crystal & symmetry & case & method & remark & result \\
\hline
Zn2PtCa3 & Pnma & - & r2SCAN, intrinsic part, bands filled at 300 K & - & spin Hall conductivity in r2SCAN with the spin along its own flow 219 ħ/e S/cm; spin Hall conductivity in r2SCAN -107 ħ/e S/cm \\
AgRbCl4 & C2/c & - & PBEsol, with HSE06's band energies & - & acoustic phonons' share of the electrons' resistance, to the nearest 5% 5 %; momentum relaxation time of electrons 1 fs; electron mobility from full matrix elements, along the best axis 0.0 cm²/(V s); size of the Seebeck coefficient with 10¹⁸ electrons per cm³, by that model 780 μV/K; electrons' density-of-states mass on HSE06's bands 12.53 mₑ; weighted electron mobility, the mobility times the density-of-states mass to the power 3/2 10 cm²/(V s) \\
ScMnO3 & P21/c & - & r²SCAN & - & shear modulus 72 GPa; Young's modulus 185 GPa \\
Sc6Ni2In & Immm & - & r²SCAN & - & magnetic moment 0.00 μB/atom \\
MgCu2Br4 & I-42m & - & perturbation theory (r2SCAN) & - & electronic permittivity, as AMSET was given it 3.8 \\
Tb4GaS3 & Pm-3m & - & phonons alone in r2SCAN, at 300 K & - & mean free path of electrons at 300 K in r2SCAN, with any correction for spin-orbit coupling 19.0 nm; phonon-limited resistivity at 300 K in r2SCAN, with any correction for spin-orbit coupling 19.49 μΩ cm \\
Rh6NbZr & Fm-3m & spin-orbit: if heavy & r²SCAN & - & phonon-limited resistivity at 300 K along the best direction in r2SCAN, with any correction for spin-orbit coupling 9.50 μΩ cm; ratio of the highest to the lowest resistivity by direction in r2SCAN, with any correction for spin-orbit coupling 1.00; phonon-limited resistivity at 77 K by Ziman's formula 1.26 μΩ cm; rise of the phonon-limited resistivity with temperature at 300 K in r2SCAN, with any correction for spin-orbit coupling 0.368 % per K; Drude lifetime of the electrons at 300 K in r2SCAN, with any correction for spin-orbit coupling 15.0 fs; plasma energy in r2SCAN, with any correction for spin-orbit coupling 5.86 eV \\
Ga2Zn3CdAg2Se8 & P1 & - & HSE & - & lattice thermal conductivity along a at 300 K by the Boltzmann equation in HSE06 2.80 W/(m K); lattice thermal conductivity along b at 300 K by the Boltzmann equation in HSE06 2.50 W/(m K); lattice thermal conductivity along c at 300 K by the Boltzmann equation in HSE06 2.56 W/(m K); free path beyond which half of the heat is carried at 300 K by the Boltzmann equation in HSE06 137.4 nm; mean lattice thermal conductivity with one isotope of each element at 300 K by the Boltzmann equation in HSE06 2.64 W/(m K); share of the heat-carrying phonons' scattering that is by four-phonon collisions at 300 K by the Boltzmann equation in HSE06 16.9 % \\
BaAu3Ga4 & P4/mmm & - & r²SCAN & - & calculated band gap 0.00 eV \\
ZnSrSb2 & Pnma & - & r²SCAN & - & calculated band gap 0.00 eV \\
InV2O5 & Cmcm & (010) surface & r²SCAN & - & surface energy 1.13 J/m2 \\
TiMnCa2O6 & P21/c & - & r2SCAN+U & - & formation energy -3.00 eV/atom \\
CuPt-ordered GaAlAs2 & R3m & (11-20) surface & r²SCAN & - & surface energy 0.79 J/m2 \\
PtRhSr6 & P-31c & wavelength: 633, thickness: 10 & r2SCAN, for the best-conducting or the mean polarisation & above a zero of ε1 at 4.71 eV that is too damped to count & energy of the lowest plasmon for the best-conducting or the mean polarisation 5.44 eV \\
Ruddlesden-Popper Ba2ZrO4 & I4/mmm & - & r2SCANh, of the electrons alone, at long wavelengths & - & birefringence 0.029; refractive index 1.994 \\
Ni5ZrO10B2 & Pmc21 & - & r2SCAN+U & - & largest longitudinal piezoelectric strain coefficient 2.3 pC/N; largest longitudinal piezoelectric stress coefficient 0.50 C/m²; largest transverse coefficient e31,f of a clamped film 0.20 C/m²; hydrostatic piezoelectric coefficient 1.2 pC/N; least principal strain coefficient in a field along the polar axis -0.74 pC/N; largest piezoelectric shear coefficient 4.7 pC/N \\
rutile MnF2 & - & temperature: 300 & Boltzmann equation in r2SCAN & - & mean width of the phonons, as a share of their frequency, at 300 K by the Boltzmann equation in r2SCAN 3.58 %; share of the lattice thermal conductivity that is tunnelling between modes at 300 K by the Boltzmann equation in r2SCAN 5.46 % \\
Sr2FeC2N2 & Ibam & - & r²SCAN & - & volume 14.3 Å³/atom \\
AlHg2CuS4 & I-4 & temperature: 600, bands: hse06, carriers: holes, doping: 19 & phonons at Γ and the response to a field (r2SCAN) & - & static permittivity, as AMSET was given it 16.4; polar phonon's effective energy 20 meV \\
Mn2Fe3 & C2/c & (010) surface & r²SCAN & - & surface energy 2.04 J/m2 \\
Mo2ZrHf & Fm-3m & - & r²SCAN & - & bulk modulus 154 GPa \\
RhMgP & P-62m & (20-21) surface & r²SCAN & - & surface energy 1.20 J/m2 \\
SbO5As & P212121 & - & HSE & - & calculated least direct gap 3.95 eV; calculated band gap with spin-orbit coupling 3.95 eV; density 4.57 g/cm³; energy above competing phases -96 meV/atom \\
Ba3Bi2NbO9 & C2/m & - & HSE & - & calculated band gap 1.42 eV \\